Q: What does r2SCAN+rVV10 give for the reaction C(CH3)3* → H* + CH2C(CH3)2(g) (β-hydride elimination; the group's β H atom goes to the In atom that bore the alkyl) at two bonded surface atoms (In-C(CH3)3 and bare P) on otherwise clean InP(111)A-2×2 (1.80 nm² cell)?
A: The formed H-In bond length in the final state (FS) is 1.74 Å.